First-principles data

| compound | symmetry | system | functional | remark | result |
|---|---|---|---|---|---|
| MgO | Fm-3m | Pd on Mg's site, net spin 1 μB at charge -1 and 0 μB at charge -2 | HISS | this method missed its lab check | ε(2-/-) − Ev 6.72 eV; Ec − ε(2-/-) 1.09 eV |
| MgO2Zn | Pmc21, No. 26 | point defect P_O, ordered alloy structure, 2a position with a local environment of 2 Mg and 2 Zn, site–neighbour distances averaging 1.98 Å | hybrid DFT (HSE06) | the host's gap may be too narrow; not checked against measurements | ε(3+/5+) − Ev 1.86 eV; Ec − ε(3+/5+) 2.00 eV; ε(+/3+) − Ev 1.88 eV; Ec − ε(+/3+) 1.99 eV; ε(0/+) − Ev 2.11 eV; Ec − ε(0/+) 1.75 eV |
| MgSe2Zn | P-4m2, No. 115 | point defect H_Se, atomically ordered alloy | r2SCAN+rVV10 with HSE06 band edges | the host's gap may be too narrow; this method missed its lab check | ε(-/+) − Ev 2.41 eV; Ec − ε(-/+) 0.53 eV |
| CuAu-ordered GaAlAs2 | P-4m2 | Rh on Al's site, an ordered alloy | hybrid DFT (HSE06) | less sure for a partly filled d or f shell; a charge may not be stable | ε(+/2+) − Ev 0.14 eV; Ec − ε(+/2+) 1.71 eV; ε(2-/-) − Ev 1.76 eV; Ec − ε(2-/-) 0.09 eV |
| ferroelectric orthorhombic HfO2 | - | point defect C_O, 3-fold Hf-coordinated O site, mean distance 2.10 Å, total magnetic moment 1 μB for q = +1 and 0 μB for q = 0, metastable configuration for q = +1 | DFT (r2SCAN) | this method missed its lab check | ε(0/+) − Ev 2.27 eV; Ec − ε(0/+) 2.67 eV |
| alpha-quartz O2Si | - | V_O–V_O complex, overall spin moment 0 μB when the defect charge is 0, 1 μB when it is -1, metastable arrangement when it is 0 | hybrid DFT (HSE06) | - | ε(-/0) − Ev 6.83 eV; Ec − ε(-/0) 0.99 eV |
| α-N4Si3 | - | point defect Y_Si, Wyckoff position 6c, coordinated by 4 N at an average distance of 1.74 Å | DD-RSH-CAM | the carriers may be the host's own; a charge may not be stable; this method missed its lab check | ε(3-/-) − Ev 6.44 eV; Ec − ε(3-/-) 0.82 eV |
| CuAu-type As2GaIn | - | point defect Sb_Ga, ordered alloy, lowest-energy configuration for each charge state | DFT (r2SCAN) | not checked against measurements | ε(+/2+) − Ev 0.24 eV; rate of change with pressure of ET − EV for the (+2/+1) level 8 meV/GPa; d[EC − ε(+2/+1)]/dP 88 meV/GPa |
| zircon-type O4SiZr | - | point defect Co_i | r2SCAN with HSE06 band edges | a lower state may be missing; less sure for a partly filled d or f shell; the host's gap may be too narrow | ε(+/2+) − Ev 2.79 eV; Ec − ε(+/2+) 3.66 eV; ε(0/+) − Ev 5.20 eV; Ec − ε(0/+) 1.25 eV; ε(-/0) − Ev 5.46 eV; Ec − ε(-/0) 0.99 eV |
| Sb adatom on freestanding monolayer β-antimonene | - | - | dielectric-dependent range-separated hybrid r2SCAN | a charge is only barely stable; such values missed their lab check | ε(0/+) − Ev 0.12 eV; Ec − ε(0/+) 2.40 eV; (+1/0) transition level referenced to vacuum -5.50 eV |
| antimonselite (Sb2Se3) | - | point defect B_Se, Wyckoff position 4c, coordinated by 5 Sb at an average distance of 3.00 Å | DD-RSH-CAM | an unsure finite-size correction | ε(3+/5+) − Ev 0.33 eV; Ec − ε(3+/5+) 1.05 eV |
| Al8As7Sb | F-43m, No. 216 | point defect Sr_Al, ordered-alloy host, Wyckoff position 16e, coordinated by 4 As atoms (mean bond length 2.48 Å) | hybrid DFT (HSE06) | may be too deep; not checked against measurements | ε(-/0) − Ev 0.36 eV; Ec − ε(-/0) 1.31 eV |